Computed values

r2SCAN meta-GGA run on ordered Ga0.5Al0.5P0.5Sb0.5 [P2221] finished: energy relative to the Pmm2 order = -0.223 meV/atom